Q: What does r2SCAN meta-GGA give for the (120) surface of Cu2MgSiS4 (Pmn21) (ending in CuS over Mg, S and S)?
A: The outer atoms move out from slab middle (Cu) is -0.50 Å and the outer atoms move out from slab middle (S) is 0.03 Å.

Q: What does r2SCAN meta-GGA give for the (111) surface plane of C15 NpOs2 (terminated by 3 Os over Np)?
A: The work function is 5.14 eV.

Q: What does r2SCAN meta-GGA give for the (11-20) surface of Li2TaNbO6 (R3) (ending in O over O and O)?
A: The mean surface energy is 1.34 J/m², the filled surface states above valence top is 0.29 eV and the mean tensile surface stress averaged over directions is 1.8 N/m.

Task: estimate the r2SCAN meta-GGA result for the (0001) surface plane of Ba3Bi2TeO9 (#165) (terminated by a half layer of Te over 3 O).
Answer: outer atoms move out from slab middle (Te) 0.01 Å

Task: estimate the r2SCAN with HSE06 band edges result for interstitial O in CaZn(CO3)2 (R-3).
Answer: unpaired electrons (charge +1) 1, unpaired electrons (charge 0) 0.00, unpaired electrons (charge -1) 1 and unpaired electrons (charge -2) 0.00

Q: What does HSE06 hybrid DFT give for interstitial P (P_i) diffusion in zinc-blende BAs (q = +1) (remark: this method missed its lab check)?
A: The migration barrier (in all three dimensions) is 1.32 eV.

Task: estimate the HSE06 hybrid DFT result for F incorporated on the O sublattice in C20H14O2 (#2) (remark: further charges may be stable).
Answer: transition level above valence band (+1/0) 1.46 eV and transition level below conduction band (+1/0) 2.12 eV

Task: estimate the r2SCAN meta-GGA result for Sr and Y on each other's sites in SrY2Si3O10 (P-1) (charge: 0).
Answer: energy to exchange two nearby atoms 0.73 eV

Task: estimate the r2SCAN meta-GGA result for the (110) surface of ScCo (Pm-3m) (ending in ScCo over ScCo).
Answer: surface energy 1.98 J/m²

Task: estimate the r2SCAN+rVV10 with HSE06 band edges result for H in an interstitial position in Mg3Se2S (#9).
Answer: transition level above valence band (+1/-1) 1.99 eV and transition level below conduction band (+1/-1) 1.86 eV

Q: What does r2SCAN with HSE06 band edges give for an O monovacancy in Ba2CaWO6 (#87) (Wyckoff position 4e at (0, 0, 0.27)) (remark: further charges may be stable)?
A: The unpaired electrons (charge +2) is 0.00, the unpaired electrons (charge +1) is 1 and the unpaired electrons (charge 0) is 0.00.

Q: What does r2SCAN meta-GGA give for the (100) surface plane of CePd2Ga2 (#129) (terminated by CePd2Ga2 over CePd2Ga2)?
A: The outer atoms move out from slab middle (Ce) is -0.29 Å and the outer atoms move out from slab middle (Ga) is 0.06 Å.

Task: estimate the r2SCAN meta-GGA result for the (0001) surface plane of BaBi2O6 (#162) (terminated by a half layer of Ba over 3 O).
Answer: filled surface states above valence top 0.13 eV and tensile surface stress averaged over directions -0.8 N/m

Q: What does HSE06 hybrid DFT give for the (101) surface of SrCaMo2O8 (I-4m2) (ending in O over MoO and 2 O, from the bulk band edges)?
A: The electron affinity is 4.80 eV.

Task: estimate the r2SCAN with HSE06 band edges result for Cl on S's site in K2Ag4S3 (C2/m) (site 4i at 0.35 0 0.46, in the growth that favours it most).
Answer: formation energy with Fermi level at valence band top (charge +1) 0.65 eV, formation energy with Fermi level at valence band top (charge 0) 1.50 eV and formation energy with Fermi level at valence band top (charge -1) 2.53 eV

Q: What does r2SCAN meta-GGA give for the (001) surface plane of Na2H4Te2O7 (#2) (terminated by NaO over O, from the bulk band edges)?
A: The electron affinity is 1.79 eV.

Task: estimate the r2SCAN+rVV10 result for the (11-2) surface plane of C3H6N7NaO2 (#15) (terminated by H (out of Na2H6) over H2O (out of CH2NO2), N (out of HN2), N, C (out of CN2), CN, 2 N (out of CN2), HN (out of HN2), CHNO2 (out of CH2NO2) and Na2H6, from the bulk band edges).
Answer: electron affinity 2.25 eV

Q: What does r2SCAN with HSE06 band edges give for F incorporated on the O sublattice in fergusonite TbTaO4 (8f (0.16, 0.29, 0.66))?
A: The zero phonon line (hole capture at charge 0) is 4.38 eV, the relaxation energy (hole capture at charge 0) is 1.03 eV, the mean phonon energy (hole capture at charge 0) is 74 meV, the lower bound on the Huang Rhys factor (hole capture at charge 0) is 13.9, the classical barrier to nonradiative capture (hole capture at charge 0) is 2.75 eV and the emission peak if radiative (hole capture at charge 0) is 3.36 eV.

Task: estimate the r2SCAN meta-GGA result for a neutral O monovacancy in La3TaO7 (#2) (2i, frac. coords. 0.06 0.98 0.25, μ_O at the O-rich limit).
Answer: formation energy 6.63 eV

Task: estimate the r2SCAN meta-GGA result for a self-trapped hole (STH) in hexagonal tungsten bronze-type AlF3.
Answer: trapping energy 1.66 eV, level above valence band 4.27 eV, distortion energy 2.61 eV and hopping barrier 0.72 eV

Q: What does r2SCAN+rVV10 give for the (001) surface plane of Ga2SiTe (#122) (terminated by a half layer of Ga over SiTe)?
A: The theoretical gap at face is 0.66 eV.

Q: What does r2SCAN with HSE06 band edges give for Nd incorporated on the Ca sublattice in cubic antiperovskite Ca3BiN (remark: 4f levels left out)?
A: The transition level above valence band (+1/0) is 1.04 eV and the transition level below conduction band (+1/0) is 0.01 eV.

Q: What does r2SCAN meta-GGA give for the (001) surface of WAs2 (C2/m) (ending in As over W)?
A: The outer atoms move out from slab middle (As) is -0.24 Å.

Task: estimate the r2SCAN+rVV10 with HSE06 band edges result for Li incorporated on the Mg sublattice in Mg3HgSe4 (#31) (Wyckoff site 4b, x = 0.25, y = 0.33, z = 0.5, growth conditions minimizing the defect formation energy) (remark: further charges may be stable).
Answer: formation energy with Fermi level at valence band top (charge +1) 1.15 eV, formation energy with Fermi level at valence band top (charge 0) 1.06 eV and formation energy with Fermi level at valence band top (charge -1) 1.65 eV